Computed values

rhombohedral Bi2AgSbO6 (R3, no. 146) by DFT (r2SCAN) (remark: elastically unstable) => 15 component of the elastic stiffness tensor in Voigt notation 14.9 GPa
monoclinic V2UPbO9 (P21/c, no. 14) by DFT (r2SCAN) => ⟨q_Bader⟩(Pb) 1.58 e, ⟨q_Bader⟩(U) 3.08 e, ⟨q_Bader⟩(V) 2.27 e, ⟨q_Bader⟩(O) -1.02 e